Simulation summary

At the Boltzmann equation in the hybrid HSE06, with Be's mass set to 200.6 level, tetragonal HgBeTe₂ (space group I4̄2d, No. 122) (temperature: 300, mass of: Be, mass: 200.6) shows an off-diagonal share of the phonon thermal conductivity at 300 K in an HSE06 BTE calculation with the mass of one atomic species changed of 3.00 %, a relative contribution of four-phonon processes to the scattering of heat-carrying modes at 300 K, from the HSE06 Boltzmann transport equation with the atomic mass of one element modified of 20.0 %, a phonon mean free path at 50% cumulative lattice thermal conductivity at 300 K (BTE, HSE06, one element's mass changed) of 143.8 nm, a lattice thermal conductivity along the a axis at 300 K from the Boltzmann transport equation using HSE06, with the mass of one element altered of 3.02 W m⁻¹ K⁻¹, a lattice thermal conductivity along the b axis at 300 K from the Boltzmann transport equation in HSE06 with the atomic mass of one element changed of 3.02 W m⁻¹ K⁻¹ and a HSE06 phonon thermal conductivity in the c direction at 300 K from the Boltzmann transport equation with the mass of one atomic species changed of 2.74 W m⁻¹ K⁻¹.

At the Boltzmann equation in the hybrid HSE06, with Sr's mass set to 40.1 level, α-strontium metasilicate (space group C2/c, No. 15) (temperature: 300, mass of: Sr, mass: 40.1) shows an off-diagonal share of the phonon thermal conductivity at 300 K in an HSE06 BTE calculation with the mass of one atomic species changed of 16.32 %, a relative contribution of four-phonon processes to the scattering of heat-carrying modes at 300 K, from the HSE06 Boltzmann transport equation with the atomic mass of one element modified of 8.9 %, a phonon mean free path at 50% cumulative lattice thermal conductivity at 300 K (BTE, HSE06, one element's mass changed) of 24.1 nm, a lattice thermal conductivity along the a axis at 300 K from the Boltzmann transport equation using HSE06, with the mass of one element altered of 2.57 W m⁻¹ K⁻¹, a lattice thermal conductivity along the b axis at 300 K from the Boltzmann transport equation in HSE06 with the atomic mass of one element changed of 2.49 W m⁻¹ K⁻¹ and a HSE06 phonon thermal conductivity in the c direction at 300 K from the Boltzmann transport equation with the mass of one atomic species changed of 3.14 W m⁻¹ K⁻¹.

According to Boltzmann equation in the hybrid HSE06, with P's mass set to 121.8, monoclinic CdSnSbP (space group Cc, No. 9) (temperature: 300, mass of: P, mass: 121.8) has an off-diagonal share of the phonon thermal conductivity at 300 K in an HSE06 BTE calculation with the mass of one atomic species changed of 1.00 %, a relative contribution of four-phonon processes to the scattering of heat-carrying modes at 300 K, from the HSE06 Boltzmann transport equation with the atomic mass of one element modified of 11.0 %, a phonon mean free path at 50% cumulative lattice thermal conductivity at 300 K (BTE, HSE06, one element's mass changed) of 214.6 nm, a lattice thermal conductivity along the a axis at 300 K from the Boltzmann transport equation using HSE06, with the mass of one element altered of 6.89 W m⁻¹ K⁻¹, a lattice thermal conductivity along the b axis at 300 K from the Boltzmann transport equation in HSE06 with the atomic mass of one element changed of 6.56 W m⁻¹ K⁻¹ and a HSE06 phonon thermal conductivity in the c direction at 300 K from the Boltzmann transport equation with the mass of one atomic species changed of 7.25 W m⁻¹ K⁻¹.

According to Boltzmann equation in the hybrid HSE06, with Bi's mass set to 74.9, orthorhombic BiMg₂GaN₄ (space group Pmn2₁, No. 31) (temperature: 300, mass of: Bi, mass: 74.9) has an off-diagonal share of the phonon thermal conductivity at 300 K in an HSE06 BTE calculation with the mass of one atomic species changed of 0.36 %, a relative contribution of four-phonon processes to the scattering of heat-carrying modes at 300 K, from the HSE06 Boltzmann transport equation with the atomic mass of one element modified of 2.9 %, a phonon mean free path at 50% cumulative lattice thermal conductivity at 300 K (BTE, HSE06, one element's mass changed) of 274.6 nm, a lattice thermal conductivity along the a axis at 300 K from the Boltzmann transport equation using HSE06, with the mass of one element altered of 69.82 W m⁻¹ K⁻¹, a lattice thermal conductivity along the b axis at 300 K from the Boltzmann transport equation in HSE06 with the atomic mass of one element changed of 47.12 W m⁻¹ K⁻¹ and a HSE06 phonon thermal conductivity in the c direction at 300 K from the Boltzmann transport equation with the mass of one atomic species changed of 58.59 W m⁻¹ K⁻¹.

According to Boltzmann equation in the hybrid HSE06, with Zn's mass set to 24.3, wurtzite-derived Zn₂PN₃ (temperature: 300, mass of: Zn, mass: 24.3) has an off-diagonal share of the phonon thermal conductivity at 300 K in an HSE06 BTE calculation with the mass of one atomic species changed of 0.75 %, a relative contribution of four-phonon processes to the scattering of heat-carrying modes at 300 K, from the HSE06 Boltzmann transport equation with the atomic mass of one element modified of 3.2 %, a phonon mean free path at 50% cumulative lattice thermal conductivity at 300 K (BTE, HSE06, one element's mass changed) of 199.1 nm, a lattice thermal conductivity along the a axis at 300 K from the Boltzmann transport equation using HSE06, with the mass of one element altered of 38.75 W m⁻¹ K⁻¹, a lattice thermal conductivity along the b axis at 300 K from the Boltzmann transport equation in HSE06 with the atomic mass of one element changed of 39.11 W m⁻¹ K⁻¹ and a HSE06 phonon thermal conductivity in the c direction at 300 K from the Boltzmann transport equation with the mass of one atomic species changed of 47.56 W m⁻¹ K⁻¹.

According to Boltzmann equation in the hybrid HSE06, with Mg's mass set to 112.4, tetragonal ordered Mg₀.₂Cd₀.₈S (space group I4̄, No. 82) (temperature: 300, mass of: Mg, mass: 112.4) has an off-diagonal share of the phonon thermal conductivity at 300 K in an HSE06 BTE calculation with the mass of one atomic species changed of 0.87 %, a relative contribution of four-phonon processes to the scattering of heat-carrying modes at 300 K, from the HSE06 Boltzmann transport equation with the atomic mass of one element modified of 24.1 %, a phonon mean free path at 50% cumulative lattice thermal conductivity at 300 K (BTE, HSE06, one element's mass changed) of 255.5 nm, a lattice thermal conductivity along the a axis at 300 K from the Boltzmann transport equation using HSE06, with the mass of one element altered of 16.32 W m⁻¹ K⁻¹, a lattice thermal conductivity along the b axis at 300 K from the Boltzmann transport equation in HSE06 with the atomic mass of one element changed of 16.32 W m⁻¹ K⁻¹ and a HSE06 phonon thermal conductivity in the c direction at 300 K from the Boltzmann transport equation with the mass of one atomic species changed of 14.35 W m⁻¹ K⁻¹.

At the Boltzmann equation in the hybrid HSE06, with Zn's mass set to 40 level, tetragonal BeZnSi₂P₄ (space group I4̄2m, No. 121) (temperature: 300, mass of: Zn, mass: 40.0) shows an off-diagonal share of the phonon thermal conductivity at 300 K in an HSE06 BTE calculation with the mass of one atomic species changed of 0.19 %, a relative contribution of four-phonon processes to the scattering of heat-carrying modes at 300 K, from the HSE06 Boltzmann transport equation with the atomic mass of one element modified of 5.2 %, a phonon mean free path at 50% cumulative lattice thermal conductivity at 300 K (BTE, HSE06, one element's mass changed) of 509.7 nm, a lattice thermal conductivity along the a axis at 300 K from the Boltzmann transport equation using HSE06, with the mass of one element altered of 66.45 W m⁻¹ K⁻¹, a lattice thermal conductivity along the b axis at 300 K from the Boltzmann transport equation in HSE06 with the atomic mass of one element changed of 66.45 W m⁻¹ K⁻¹ and a HSE06 phonon thermal conductivity in the c direction at 300 K from the Boltzmann transport equation with the mass of one atomic species changed of 56.98 W m⁻¹ K⁻¹.

According to Boltzmann equation in the hybrid HSE06, with Sr's mass set to 40.1, SrZrN2 (space group R-3m) (temperature: 300, mass of: Sr, mass: 40.1) has an off-diagonal share of the phonon thermal conductivity at 300 K in an HSE06 BTE calculation with the mass of one atomic species changed of 7.59 %, a relative contribution of four-phonon processes to the scattering of heat-carrying modes at 300 K, from the HSE06 Boltzmann transport equation with the atomic mass of one element modified of 20.0 %, a phonon mean free path at 50% cumulative lattice thermal conductivity at 300 K (BTE, HSE06, one element's mass changed) of 4.7 nm, a lattice thermal conductivity along the a axis at 300 K from the Boltzmann transport equation using HSE06, with the mass of one element altered of 5.87 W m⁻¹ K⁻¹, a lattice thermal conductivity along the b axis at 300 K from the Boltzmann transport equation in HSE06 with the atomic mass of one element changed of 5.87 W m⁻¹ K⁻¹ and a HSE06 phonon thermal conductivity in the c direction at 300 K from the Boltzmann transport equation with the mass of one atomic species changed of 3.63 W m⁻¹ K⁻¹.

According to Boltzmann equation in the hybrid HSE06, with Hf's mass set to 91.2, KCuHfSe3 (space group Cmcm) (temperature: 300, mass of: Hf, mass: 91.2) has an off-diagonal share of the phonon thermal conductivity at 300 K in an HSE06 BTE calculation with the mass of one atomic species changed of 12.39 %, a relative contribution of four-phonon processes to the scattering of heat-carrying modes at 300 K, from the HSE06 Boltzmann transport equation with the atomic mass of one element modified of 14.8 %, a phonon mean free path at 50% cumulative lattice thermal conductivity at 300 K (BTE, HSE06, one element's mass changed) of 10.7 nm, a lattice thermal conductivity along the a axis at 300 K from the Boltzmann transport equation using HSE06, with the mass of one element altered of 2.53 W m⁻¹ K⁻¹, a lattice thermal conductivity along the b axis at 300 K from the Boltzmann transport equation in HSE06 with the atomic mass of one element changed of 0.51 W m⁻¹ K⁻¹ and a HSE06 phonon thermal conductivity in the c direction at 300 K from the Boltzmann transport equation with the mass of one atomic species changed of 2.21 W m⁻¹ K⁻¹.

According to Boltzmann equation in the hybrid HSE06, with Cu's mass set to 107.9, trigonal TmCuTe₂ (space group P3m1, No. 156) (temperature: 300, mass of: Cu, mass: 107.9) has an off-diagonal share of the phonon thermal conductivity at 300 K in an HSE06 BTE calculation with the mass of one atomic species changed of 3.69 %, a relative contribution of four-phonon processes to the scattering of heat-carrying modes at 300 K, from the HSE06 Boltzmann transport equation with the atomic mass of one element modified of 12.6 %, a phonon mean free path at 50% cumulative lattice thermal conductivity at 300 K (BTE, HSE06, one element's mass changed) of 63.2 nm, a lattice thermal conductivity along the a axis at 300 K from the Boltzmann transport equation using HSE06, with the mass of one element altered of 2.49 W m⁻¹ K⁻¹, a lattice thermal conductivity along the b axis at 300 K from the Boltzmann transport equation in HSE06 with the atomic mass of one element changed of 2.49 W m⁻¹ K⁻¹ and a HSE06 phonon thermal conductivity in the c direction at 300 K from the Boltzmann transport equation with the mass of one atomic species changed of 1.93 W m⁻¹ K⁻¹.

At the Boltzmann equation in the hybrid HSE06, with Bi's mass set to 73 level, monoclinic Bi₃ScMo₂O₁₂ (space group C2/c, No. 15) (temperature: 300, grain: 20, mass of: Bi, mass: 73.0) shows an off-diagonal share of the phonon thermal conductivity at 300 K in an HSE06 BTE calculation with the mass of one atomic species changed of 35.45 %, a relative contribution of four-phonon processes to the scattering of heat-carrying modes at 300 K, from the HSE06 Boltzmann transport equation with the atomic mass of one element modified of 11.5 %, a phonon mean free path at 50% cumulative lattice thermal conductivity at 300 K (BTE, HSE06, one element's mass changed) of 8.1 nm, a lattice thermal conductivity along the a axis at 300 K from the Boltzmann transport equation using HSE06, with the mass of one element altered of 1.76 W m⁻¹ K⁻¹, a lattice thermal conductivity along the b axis at 300 K from the Boltzmann transport equation in HSE06 with the atomic mass of one element changed of 1.11 W m⁻¹ K⁻¹ and a HSE06 phonon thermal conductivity in the c direction at 300 K from the Boltzmann transport equation with the mass of one atomic species changed of 2.04 W m⁻¹ K⁻¹.

According to Boltzmann equation in the hybrid HSE06, with Li's mass set to 1, LiSbO3 (space group Pnna) (temperature: 300, mass of: Li, mass: 1.0) has an off-diagonal share of the phonon thermal conductivity at 300 K in an HSE06 BTE calculation with the mass of one atomic species changed of 5.64 %, a relative contribution of four-phonon processes to the scattering of heat-carrying modes at 300 K, from the HSE06 Boltzmann transport equation with the atomic mass of one element modified of 18.4 %, a phonon mean free path at 50% cumulative lattice thermal conductivity at 300 K (BTE, HSE06, one element's mass changed) of 54.1 nm, a lattice thermal conductivity along the a axis at 300 K from the Boltzmann transport equation using HSE06, with the mass of one element altered of 7.46 W m⁻¹ K⁻¹, a lattice thermal conductivity along the b axis at 300 K from the Boltzmann transport equation in HSE06 with the atomic mass of one element changed of 7.65 W m⁻¹ K⁻¹ and a HSE06 phonon thermal conductivity in the c direction at 300 K from the Boltzmann transport equation with the mass of one atomic species changed of 8.89 W m⁻¹ K⁻¹.

According to Boltzmann equation in the hybrid HSE06, with Te's mass set to 79, tetragonal copper aluminium ditelluride (space group I4̄2d, No. 122) (temperature: 300, mass of: Te, mass: 79.0) has an off-diagonal share of the phonon thermal conductivity at 300 K in an HSE06 BTE calculation with the mass of one atomic species changed of 1.66 %, a relative contribution of four-phonon processes to the scattering of heat-carrying modes at 300 K, from the HSE06 Boltzmann transport equation with the atomic mass of one element modified of 12.6 %, a phonon mean free path at 50% cumulative lattice thermal conductivity at 300 K (BTE, HSE06, one element's mass changed) of 141.8 nm, a lattice thermal conductivity along the a axis at 300 K from the Boltzmann transport equation using HSE06, with the mass of one element altered of 6.61 W m⁻¹ K⁻¹, a lattice thermal conductivity along the b axis at 300 K from the Boltzmann transport equation in HSE06 with the atomic mass of one element changed of 6.61 W m⁻¹ K⁻¹ and a HSE06 phonon thermal conductivity in the c direction at 300 K from the Boltzmann transport equation with the mass of one atomic species changed of 7.06 W m⁻¹ K⁻¹.

At the Boltzmann equation in the hybrid HSE06, with S's mass set to 127.6 level, AgZnGaS3 (space group Cm) (temperature: 300, grain: 20, mass of: S, mass: 127.6) shows an off-diagonal share of the phonon thermal conductivity at 300 K in an HSE06 BTE calculation with the mass of one atomic species changed of 3.06 %, a relative contribution of four-phonon processes to the scattering of heat-carrying modes at 300 K, from the HSE06 Boltzmann transport equation with the atomic mass of one element modified of 21.7 %, a phonon mean free path at 50% cumulative lattice thermal conductivity at 300 K (BTE, HSE06, one element's mass changed) of 100.1 nm, a lattice thermal conductivity along the a axis at 300 K from the Boltzmann transport equation using HSE06, with the mass of one element altered of 2.76 W m⁻¹ K⁻¹, a lattice thermal conductivity along the b axis at 300 K from the Boltzmann transport equation in HSE06 with the atomic mass of one element changed of 3.48 W m⁻¹ K⁻¹ and a HSE06 phonon thermal conductivity in the c direction at 300 K from the Boltzmann transport equation with the mass of one atomic species changed of 2.87 W m⁻¹ K⁻¹.

According to Boltzmann equation in the hybrid HSE06, with Al's mass set to 69.7, tetragonal Al₂SnTe (space group I4̄2d, No. 122) (temperature: 300, mass of: Al, mass: 69.7) has an off-diagonal share of the phonon thermal conductivity at 300 K in an HSE06 BTE calculation with the mass of one atomic species changed of 1.00 %, a relative contribution of four-phonon processes to the scattering of heat-carrying modes at 300 K, from the HSE06 Boltzmann transport equation with the atomic mass of one element modified of 12.0 %, a phonon mean free path at 50% cumulative lattice thermal conductivity at 300 K (BTE, HSE06, one element's mass changed) of 207.9 nm, a lattice thermal conductivity along the a axis at 300 K from the Boltzmann transport equation using HSE06, with the mass of one element altered of 12.33 W m⁻¹ K⁻¹, a lattice thermal conductivity along the b axis at 300 K from the Boltzmann transport equation in HSE06 with the atomic mass of one element changed of 12.33 W m⁻¹ K⁻¹ and a HSE06 phonon thermal conductivity in the c direction at 300 K from the Boltzmann transport equation with the mass of one atomic species changed of 11.05 W m⁻¹ K⁻¹.

According to Boltzmann equation in the hybrid HSE06, with In's mass set to 45, trigonal Sc₄In₂O₉ (space group P3̄c1, No. 165) (temperature: 300, mass of: In, mass: 45.0) has an off-diagonal share of the phonon thermal conductivity at 300 K in an HSE06 BTE calculation with the mass of one atomic species changed of 7.00 %, a relative contribution of four-phonon processes to the scattering of heat-carrying modes at 300 K, from the HSE06 Boltzmann transport equation with the atomic mass of one element modified of 4.0 %, a phonon mean free path at 50% cumulative lattice thermal conductivity at 300 K (BTE, HSE06, one element's mass changed) of 54.8 nm, a lattice thermal conductivity along the a axis at 300 K from the Boltzmann transport equation using HSE06, with the mass of one element altered of 13.44 W m⁻¹ K⁻¹, a lattice thermal conductivity along the b axis at 300 K from the Boltzmann transport equation in HSE06 with the atomic mass of one element changed of 13.44 W m⁻¹ K⁻¹ and a HSE06 phonon thermal conductivity in the c direction at 300 K from the Boltzmann transport equation with the mass of one atomic species changed of 13.64 W m⁻¹ K⁻¹.